Compound; Symmetry; System; Functional; Remark; Result; expt.
K4HfZrF12; C2; -; DFT-r2SCAN; doubtful: it includes the strain energy of another functional's geometry; E_mix (ref. K2HfF6 and K2ZrF6, both C2/c) 0.017 meV/atom; -
MgCd3Pb2O8; R-3m; -; DFT (LDA); -; volume per atom 13.6 Å³/atom; -
PtCs2C2; P-3m1; -; HSE06@PBE; -; "calculated maximum gap around the Fermi energy 2.111 eV; calculated highest occupied to lowest unoccupied eigenvalue gap 2.111 eV"; -
Cr3Si; Fm-3m; (110) surface, 8.0 Å film; DFT-PBEsol; doubtful; "⟨dNN⟩ 2.386 Å; geometric slab thickness excluding atomic radii 6.218 Å; min. internuclear distance 2.296 Å"; -
Ta2N2SeS; P4mm; -; DFT-r2SCAN; -; elastic Debye temperature θD 352.9 K; -
In3Al2P4As; R3m; (11-20) surface, 6.1 Å film; DFT (LDA); -; "⟨dNN⟩ 2.413 Å; geometric slab thickness excluding atomic radii 4.857 Å; min. internuclear distance 2.310 Å"; -
4H-ZnS(10-10) slab; P6_3mc; 13.3 Å thick film; PET-OMAD-S (machine-learned potential); -; surface energy per unit area 0.61 J/m²; -
Sn2SeS3; P-3m1; ultrathin sheet, 3 monolayers; PBE0@PBE; -; conduction band minimum below the vacuum level 4.71 eV; -
rutile-type SiO2(001) slab; -; 6.7 Å thick film; PW91; -; conduction band minimum below the vacuum level 4.66 eV; SiO2 (amorphous): electron affinity = 0.9 eV (298 K)
GaInSe2; R3m; -; DFT (LDA); -; volume per atom 26.0 Å³/atom; -
Al3As2P; Cmc21; -; RPBE; -; calculated band gap 1.90 eV; -
WNbCN(11-20) slab; P3m1; 4.4 Å thick film; DFT-PBEsol; -; surface energy per unit area 3.57 J/m²; -
TiGeSi(001) slab; C2/c; 4.4 Å thick film; DFT-PBE; -; vacuum work function 3.83 eV; -
BiSbSeTe2(010) slab; Cm; 4.2 Å thick film; DFT-PBEsol; -; ionization potential (IP) 4.82 eV; -
In2SeS; -; As incorporated on the Se sublattice (AsSe) in a sheet, 1 out of 8; DFT-PBEsol; -; ionization potential (IP) 5.82 eV; -
Zn2ScGa3O8; R-3m; -; DFT-PBE; -; "density 5.464 g/cm³; ⟨dNN⟩ 2.014 Å; lattice parameter along the a axis 6.017 Å; lattice constant c 14.91 Å; average distance from Ga to its 6 nearest neighbors 2.030 Å; average distance from Sc to its 6 nearest neighbors 2.100 Å"; -
FeNi; -; film with its surfaces parallel to the (110) planes, roughly 9 Å in thickness, a {100} face of the cubic parent, outermost iron substituted with copper; DFT-PBE; -; vacuum work function 4.68 eV; -
In4AuPt; R-3m; -; DFT-PBE; without LO-TO splitting; maximum zone-center phonon frequency (no LO-TO splitting) 133 cm⁻¹; -
PtTaS3Se; Pm; ultrathin sheet, 2 monolayers; DFT (LDA); -; vacuum work function 5.19 eV; -
Sn3S4Se2; C2/m; -; PET-MAD-S 1.6+D3(BJ) (machine-learned potential); -; volume per atom 24.0 Å³/atom; -
HfSSe; P3m1; Ta incorporated on the Hf sublattice (TaHf), 1 out of 9; PBE+D3(BJ); doubtful; "total magnetization of the cell 0.434 μB; maximum spin magnetic moment on a single atom 0.120 μB"; -
Ta3HfC4; Pm-3m; N incorporated on the C sublattice (NC) (next to 2 Hf and 4 Ta), 1 out of 16; DFT-r2SCAN; doubtful; ΔE_sub -1.37 eV; -
TaW2TiSi4; Pmm2; -; SevenNet-l3i5 (machine-learned potential); -; "Hill-averaged shear modulus GH 53.15 GPa; aggregate Young's modulus Y (VRH) 143.6 GPa; VRH Poisson's ratio 0.350"; -
SnGeSi2O8; Pm; Bi incorporated on the Sn sublattice (BiSn), 1 out of 4; DFT-r2SCAN; -; "total magnetization of the cell 1 μB; maximum spin magnetic moment on a single atom 0.175 μB"; -